Calculations on FeIr2Rh (space group I-4m2) (at 4 GPa) with DFT-r2SCAN yield a change in volume of -1.330 %.